Relaxed structures from a DFT study of Os on Ru's site at the basal ⟨a⟩ edge dislocation in Ru (P63/mmc)

They can include metastable forms and reference structures, such as a clean host or a free molecule. Learned potentials proposed many of the starting structures, and made any amorphous part.

The defect in the perfect supercell (OsRu255), relaxed in PBEsol with the first 18 atoms held:
256
Lattice="21.528 0 0 10.764 16.9908 0 0 0 9.3219" pbc="T T T"
Ru 9.419 6.372 0.775
Ru 12.11 6.372 0.775
Ru 20.183 10.619 0.775
Ru 22.874 10.619 0.775
Ru 10.764 0 1.555
Ru 10.764 4.248 1.555
Ru 21.528 12.743 1.555
Ru 10.764 2.124 3.106
Ru 21.528 14.867 3.106
Ru 9.419 6.372 5.436
Ru 12.11 6.372 5.436
Ru 20.183 10.619 5.436
Ru 22.874 10.619 5.436
Ru 10.764 0 6.216
Ru 10.764 4.248 6.216
Ru 21.528 12.743 6.216
Ru 10.764 2.124 7.767
Ru 21.528 14.867 7.767
Ru 1.348 2.123 0.772
Ru 4.037 2.125 0.774
Ru 6.729 2.124 0.774
Ru 9.418 2.124 0.775
Ru 12.11 2.124 0.775
Ru 14.8 2.124 0.774
Ru 17.492 2.123 0.775
Ru 20.181 2.123 0.773
Ru 4.037 6.372 0.774
Ru 6.728 6.372 0.774
Ru 14.801 6.371 0.775
Ru 17.492 6.372 0.774
Ru 20.183 6.372 0.774
Ru 22.874 6.372 0.774
Ru 6.728 10.619 0.774
Ru 9.419 10.619 0.774
Ru 12.11 10.619 0.774
Ru 14.801 10.619 0.774
Ru 17.492 10.619 0.775
Ru 25.565 10.619 0.774
Ru 9.418 14.867 0.773
Ru 12.113 14.868 0.773
Ru 14.802 14.867 0.774
Ru 17.493 14.867 0.774
Ru 20.183 14.867 0.775
Ru 22.874 14.867 0.775
Ru 25.564 14.867 0.774
Ru 28.256 14.867 0.775
Os 0.002 -0.001 1.554
Ru 2.693 0 1.556
Ru 5.386 0 1.554
Ru 8.073 0 1.555
Ru 13.456 0 1.555
Ru 16.144 0 1.555
Ru 18.838 -0.001 1.557
Ru 2.693 4.249 1.555
Ru 5.384 4.248 1.554
Ru 8.074 4.248 1.555
Ru 13.456 4.247 1.555
Ru 16.146 4.247 1.555
Ru 18.838 4.249 1.555
Ru 21.529 4.248 1.554
Ru 5.383 8.495 1.555
Ru 8.074 8.496 1.555
Ru 10.765 8.495 1.555
Ru 13.457 8.495 1.555
Ru 16.147 8.495 1.555
Ru 18.838 8.495 1.555
Ru 21.529 8.496 1.555
Ru 24.22 8.495 1.555
Ru 8.074 12.741 1.555
Ru 10.766 12.742 1.554
Ru 13.457 12.741 1.555
Ru 16.148 12.743 1.555
Ru 18.838 12.743 1.555
Ru 24.22 12.743 1.555
Ru 26.91 12.743 1.555
Ru 2.694 2.127 3.104
Ru 5.383 2.124 3.104
Ru 8.074 2.124 3.105
Ru 13.455 2.124 3.106
Ru 16.146 2.123 3.105
Ru 18.835 2.126 3.105
Ru 21.529 2.123 3.106
Ru 5.383 6.372 3.105
Ru 8.073 6.371 3.105
Ru 10.764 6.372 3.105
Ru 13.455 6.371 3.105
Ru 16.146 6.372 3.105
Ru 18.837 6.372 3.105
Ru 21.529 6.372 3.105
Ru 24.22 6.373 3.105
Ru 8.073 10.618 3.105
Ru 10.765 10.619 3.105
Ru 13.456 10.618 3.105
Ru 16.147 10.619 3.105
Ru 18.838 10.619 3.105
Ru 21.528 10.619 3.105
Ru 24.22 10.62 3.105
Ru 26.91 10.619 3.105
Ru 10.765 14.867 3.106
Ru 13.458 14.865 3.105
Ru 16.147 14.867 3.105
Ru 18.838 14.867 3.105
Ru 24.219 14.867 3.105
Ru 26.91 14.867 3.105
Ru 29.599 14.864 3.105
Ru 1.35 0 3.883
Ru 4.037 0 3.885
Ru 6.729 0 3.885
Ru 9.42 0 3.886
Ru 12.11 0 3.886
Ru 14.801 0 3.886
Ru 17.493 0 3.885
Ru 20.181 -0.001 3.883
Ru 4.038 4.248 3.885
Ru 6.729 4.248 3.885
Ru 9.42 4.248 3.886
Ru 12.11 4.248 3.886
Ru 14.802 4.247 3.886
Ru 17.492 4.248 3.885
Ru 20.183 4.249 3.885
Ru 22.876 4.249 3.885
Ru 6.729 8.495 3.885
Ru 9.42 8.495 3.885
Ru 12.111 8.495 3.885
Ru 14.802 8.495 3.886
Ru 17.493 8.495 3.886
Ru 20.183 8.495 3.885
Ru 22.875 8.495 3.885
Ru 25.566 8.496 3.885
Ru 9.419 12.741 3.885
Ru 12.112 12.741 3.885
Ru 14.802 12.742 3.885
Ru 17.493 12.743 3.886
Ru 20.184 12.743 3.886
Ru 22.874 12.743 3.886
Ru 25.566 12.743 3.885
Ru 28.256 12.742 3.886
Ru 1.347 2.124 5.434
Ru 4.038 2.124 5.435
Ru 6.728 2.124 5.435
Ru 9.419 2.124 5.436
Ru 12.109 2.124 5.436
Ru 14.8 2.124 5.436
Ru 17.491 2.124 5.435
Ru 20.183 2.124 5.434
Ru 4.037 6.372 5.435
Ru 6.728 6.372 5.435
Ru 14.801 6.371 5.436
Ru 17.492 6.372 5.436
Ru 20.183 6.372 5.435
Ru 22.874 6.372 5.435
Ru 6.728 10.619 5.436
Ru 9.419 10.618 5.435
Ru 12.11 10.618 5.435
Ru 14.801 10.619 5.436
Ru 17.492 10.619 5.436
Ru 25.565 10.619 5.436
Ru 9.418 14.867 5.434
Ru 12.111 14.867 5.434
Ru 14.802 14.867 5.435
Ru 17.492 14.867 5.436
Ru 20.183 14.867 5.436
Ru 22.873 14.867 5.436
Ru 25.564 14.867 5.436
Ru 28.255 14.867 5.435
Ru 0.001 0 6.215
Ru 2.695 0 6.215
Ru 5.384 0 6.215
Ru 8.074 0 6.216
Ru 13.455 0 6.216
Ru 16.146 0 6.215
Ru 18.836 0 6.215
Ru 2.693 4.248 6.215
Ru 5.383 4.247 6.215
Ru 8.074 4.248 6.216
Ru 13.456 4.247 6.216
Ru 16.147 4.247 6.216
Ru 18.838 4.248 6.216
Ru 21.529 4.249 6.215
Ru 5.383 8.495 6.216
Ru 8.074 8.495 6.216
Ru 10.765 8.495 6.216
Ru 13.456 8.495 6.216
Ru 16.147 8.495 6.216
Ru 18.838 8.495 6.216
Ru 21.529 8.496 6.216
Ru 24.22 8.495 6.216
Ru 8.074 12.743 6.216
Ru 10.765 12.742 6.215
Ru 13.457 12.742 6.215
Ru 16.147 12.743 6.216
Ru 18.838 12.743 6.216
Ru 24.22 12.743 6.216
Ru 26.911 12.743 6.216
Ru 2.691 2.124 7.765
Ru 5.382 2.124 7.766
Ru 8.073 2.124 7.766
Ru 13.455 2.124 7.766
Ru 16.146 2.124 7.766
Ru 18.838 2.124 7.766
Ru 21.529 2.126 7.762
Ru 5.383 6.372 7.766
Ru 8.073 6.372 7.766
Ru 10.764 6.371 7.766
Ru 13.455 6.371 7.766
Ru 16.146 6.371 7.766
Ru 18.837 6.372 7.766
Ru 21.529 6.373 7.766
Ru 24.22 6.372 7.766
Ru 8.073 10.619 7.766
Ru 10.765 10.618 7.766
Ru 13.456 10.619 7.766
Ru 16.147 10.619 7.766
Ru 18.837 10.619 7.766
Ru 21.529 10.62 7.766
Ru 24.219 10.62 7.766
Ru 26.911 10.62 7.766
Ru 10.765 14.864 7.762
Ru 13.455 14.866 7.766
Ru 16.146 14.867 7.766
Ru 18.837 14.867 7.766
Ru 24.219 14.867 7.766
Ru 26.911 14.867 7.766
Ru 29.602 14.867 7.766
Ru 1.345 0 8.543
Ru 4.037 0 8.545
Ru 6.729 0 8.546
Ru 9.419 0 8.547
Ru 12.11 0 8.547
Ru 14.801 0 8.547
Ru 17.493 0 8.546
Ru 20.186 0 8.543
Ru 4.038 4.248 8.546
Ru 6.729 4.248 8.546
Ru 9.419 4.248 8.547
Ru 12.11 4.248 8.547
Ru 14.802 4.247 8.546
Ru 17.493 4.248 8.546
Ru 20.184 4.249 8.545
Ru 22.874 4.249 8.544
Ru 6.729 8.495 8.546
Ru 9.42 8.495 8.546
Ru 12.111 8.495 8.546
Ru 14.802 8.495 8.546
Ru 17.493 8.495 8.546
Ru 20.184 8.495 8.546
Ru 22.875 8.495 8.546
Ru 25.566 8.496 8.546
Ru 9.42 12.741 8.545
Ru 12.11 12.742 8.545
Ru 14.802 12.742 8.546
Ru 17.493 12.743 8.546
Ru 20.183 12.743 8.547
Ru 22.874 12.743 8.547
Ru 25.566 12.743 8.547
Ru 28.257 12.742 8.546
